{"compound": "LuIrGe₂", "space_group": "Cmcm", "method": "r²SCAN", "heat of formation [eV atom⁻¹]": -0.68}
{"compound": "Ba₂AgH₆", "space_group": "Fm3̄m", "method": "r²SCAN", "heat of formation [eV atom⁻¹]": -0.28}
{"compound": "LiTaMoO6", "space_group": "R3", "method": "r²SCAN", "heat of formation [eV atom⁻¹]": -2.53}
{"compound": "Mg₂PdSi₂", "space_group": "I4₁/amd", "method": "GGA-PBEsol", "heat of formation [eV atom⁻¹]": -0.32}
{"compound": "tetradymite-type Sb2Te2S", "space_group": "R-3m", "method": "r²SCAN", "heat of formation [eV atom⁻¹]": -0.18}
{"compound": "Rb₂LiTeI", "space_group": "P4/nmm", "method": "r²SCAN", "heat of formation [eV atom⁻¹]": -1.42}
{"compound": "Na3LuF6", "space_group": "R3", "method": "r2SCAN+rVV10", "heat of formation [eV atom⁻¹]": -3.54}
{"compound": "TlF-I", "space_group": "P4/nmm", "method": "r2SCAN+rVV10", "heat of formation [eV atom⁻¹]": -1.87, "measured": "TlF (Pbcm): formation enthalpy = -324.7 kJ/mol (298 K)"}
{"compound": "Y₂TcRu₂Al", "space_group": "C2/m", "method": "GGA-PBEsol", "heat of formation [eV atom⁻¹]": -0.38}
{"compound": "VH₂BO₅", "space_group": "P1̄", "method": "r²SCAN", "heat of formation [eV atom⁻¹]": -2.01}
{"compound": "MgHf₂OsIr₂", "space_group": "P4/mmm", "method": "r²SCAN", "heat of formation [eV atom⁻¹]": -0.84}
{"compound": "Mg₃ZnAl₃Si₂", "space_group": "P6̄2m", "method": "r²SCAN", "heat of formation [eV atom⁻¹]": -0.07}
{"compound": "SbSeCl", "space_group": "Pnma", "method": "optB86b-vdW", "heat of formation [eV atom⁻¹]": -0.63}
{"compound": "zinc orthoborate", "space_group": "C2/c", "method": "r²SCAN", "heat of formation [eV atom⁻¹]": -2.08}
{"compound": "Na6MgCH4I8", "space_group": "Imm2", "method": "r²SCAN", "heat of formation [eV atom⁻¹]": -1.06}
{"compound": "LiAu₂Zn", "space_group": "Fm3̄m", "method": "r²SCAN", "heat of formation [eV atom⁻¹]": -0.43}
{"compound": "Au2GaAl3", "space_group": "R3m", "method": "r²SCAN", "heat of formation [eV atom⁻¹]": -0.42}
{"compound": "CaPd₂Ge₂", "space_group": "P4/nmm", "method": "r²SCAN", "heat of formation [eV atom⁻¹]": -0.70}
{"compound": "ScTi₂B₄C", "space_group": "R3̄m", "method": "r²SCAN", "heat of formation [eV atom⁻¹]": -1.00}
{"compound": "Ar₃Hg", "space_group": "P6₃/mmc", "method": "r2SCAN+D3", "heat of formation [eV atom⁻¹]": 0.07}
{"compound": "Li₁₅Cu₈Si₈", "space_group": "R3̄m", "method": "r²SCAN", "heat of formation [eV atom⁻¹]": -0.28}
{"compound": "bismuth antimonide", "space_group": "R3m", "method": "r2SCAN+D4", "heat of formation [eV atom⁻¹]": -0.01}
{"compound": "lithium titanium silicate", "space_group": "Pmn2₁", "method": "r²SCAN", "heat of formation [eV atom⁻¹]": -2.95}
{"compound": "Cu₃Ga₃Se₄S₂", "space_group": "C2", "method": "HSE", "heat of formation [eV atom⁻¹]": -0.66}